DFT results

Within r2SCAN meta-GGA, Ti$_6$Zn$_5$In (Immm) is found to have a formation energy of -0.3 eV per atom. Hf4InC2Se (P-6m2) was studied in r2SCAN meta-GGA, where its Im ε$_{inter}$ at ħω = 3 eV equals 9.3 and its Im ε$_{inter}$ at ħω = 5 eV equals 8.6.